DFT results

Mg3CdTe4 (P-43m), Sb on Cd's site, an ordered alloy
functional: r²SCAN+rVV10 with HSE06 band edges
minimum stable charge state: -1 e